Calculations on the (110) surface of 3C-SiC in F-43m (9.3 Å film, hydrogen-capped) with MS2 yield an EA of 2.97 eV.
With PBE0@PBE, we obtain for monoclinic MgCd2Te3 in Cm a calculated bandgap energy of 2.59 eV.
With r2SCAN, we obtain for Fe substituting for W in TiWAl6 in P4/mmm (1 in 4) a unit cell dimension a of 3.802 Å, a lattice parameter c of 8.338 Å, a ⟨d⟩ from the doped site to its 12 NNs of 2.758 Å and a volumetric strain based on volume per atom of -0.444 %.
Calculations on Hf2Al3 in Fdd2 with PBEsol yield a mean atomic volume of 17.8 Å³ per atom.
Calculations on orthorhombic CuInSnO4 in Imma with r2SCAN yield a magnetization M of 0.04 μB/atom.
Calculations on orthorhombic Ta2NbN3 in Imm2 with MACE-MPA-0 (machine-learned potential) yield a G_Hill of 102.8 GPa, an E_VRH of 280.8 GPa, a Poisson's ratio νH in the Hill approximation of 0.366, a polycrystalline longitudinal sound velocity of 6.340 km s⁻¹, a transverse acoustic velocity vT in polycrystalline form of 2.913 km s⁻¹ and an elastic-constant Debye temperature TD of 434.8 K.
Calculations on YSc3B8 in P6/mmm with rSCAN (remark: doubtful: it includes the strain energy of another functional's geometry) yield a formation energy per atom of -0.83 eV per atom.
With r2SCAN, we obtain for tetragonal WIrO4 in I4_1md a formation energy per atom of -1.48 eV per atom.